Task: estimate the PBEsol result for Li₃VSe₄ [Imm2].
Answer: formation energy -0.8 eV/atom

Task: estimate the optB88-vdW result for LaMg₂Si₂ [P3̄m1].
Answer: formation energy -0.4 eV/atom

Task: estimate the PET-MAD-S 1.6 (machine-learned potential) result for Ta₆TiRu [I4/mmm].
Answer: formation energy -0.1 eV/atom

Q: What does r2SCAN give for RuCo4Al5 [Cmmm]?
A: The formation energy is -0.6 eV/atom.

Task: estimate the PBEsol result for La₆CuAuAl₆Si₄ [P6̄2m].
Answer: formation energy -0.6 eV/atom

Q: What does PET-OMat-S (machine-learned potential) give for CrCo6Sn [P4/mmm]?
A: The formation energy is 0.0 eV/atom.

Q: What does PBEsol give for Y₃MoO₆ [R3̄] (remark: doubtful: a missing or small moment may come from starting with too little spin, or none)?
A: The formation energy is -3.1 eV/atom.

Task: estimate the r2SCAN result for GaB₄P₅ [R3m].
Answer: formation energy -0.3 eV/atom

Task: estimate the PBEsol result for Hf4InGaC2 [R-3m].
Answer: formation energy -0.8 eV/atom

Task: estimate the r2SCAN result for As₃Se₂S₂ [C2/m].
Answer: formation energy 0.1 eV/atom

Q: What does LDA give for LaYTa₂O₈ [P2] (remark: doubtful: it includes the strain energy of another functional's geometry)?
A: The formation energy is -3.6 eV/atom.

Task: estimate the r2SCAN result for TaCu₆Ni₂ [C2/m].
Answer: formation energy 0.0 eV/atom